Computed values

[PET-MAD-S 1.6 (machine-learned potential)] cubic perovskite CsHgF₃ in Pm3̄m: E_f = -2.23 eV per atom